Task: estimate the rev-vdW-DF2//r2SCAN+rVV10 result for the reaction H* + H* → H2(g) (recombinative desorption) at two neighbouring top atoms (N-H and N-H) on InN(000-1) surface with hydrogen adatoms (three out of four top-layer atoms carry H, 1.30 nm² simulation cell) (remark: r2SCAN+rVV10 missed its lab check on barriers; a spin crossing wasn't calculated).
Answer: activation energy 4.82 eV